Calculated properties

Crystal  Symmetry  Case  Method  Result
tetragonal ordered Mg0.5Cd0.5S  P-4m2, no. 115  -  DD-RSH-CAM  computed smallest direct gap 3.906 eV
tetragonal ordered CoMoSi1.5Ge0.5  P4mm, no. 99  -  BEEF-vdW  density of states within about 0.2 eV of the Fermi level 0.853 states/eV per atom
hexagonal ZrPtGa  P-62m, no. 189  -  MACE-MPA-0 (machine-learned potential)  formation energy -0.98 eV/atom
monoclinic Sr2CaTl2As4  C2/m, no. 12  -  PET-MAD-S 1.6 (machine-learned potential)  bulk modulus 42 GPa
monoclinic AgZnGaSe3  Cm, no. 8  +1.5% uniaxial strain along [010]  r²SCAN+D3(BJ)-ATM  volume 24.0 Å³/atom
orthorhombic Zr2MnIr2CuAl2  Fmm2, no. 42  -  PET-OMat-S (machine-learned potential)  bulk modulus 162 GPa
rhombohedral BaNiS2O8  R-3, no. 148  on the lattice of BaNiSe2O8  HSE06  largest spin moment on one atom 1.795 μB; median energy of the optical transitions 15.26 eV
LaFeIrSi2  I-4m2  -  MACE-MPA-0 (machine-learned potential)  volume 17.1 Å³/atom
orthorhombic AuTaNbSb3  I212121, no. 24  -  PET-OMat-S (machine-learned potential)  shear modulus (Hill average) 57.92 GPa; Young's modulus (Hill average) 149.6 GPa; Poisson's ratio (Hill average) 0.291; longitudinal speed of sound in a polycrystal 4.257 km/s; transverse speed of sound in a polycrystal 2.311 km/s; elastic Debye temperature 276.8 K
MnRu3Ga4  P4/mmm  on the lattice of MnFe3Ga4  r2SCAN  computed band gap 0.00 eV
tetragonal NpS2  P4/nmm, no. 129  -  WC  net magnetic moment 1.19 μB/atom
orthorhombic Hf4Fe3Pt  Pmmm, no. 47  spins alternating (100) planes  r2SCAN  net magnetic moment 0.00 μB/atom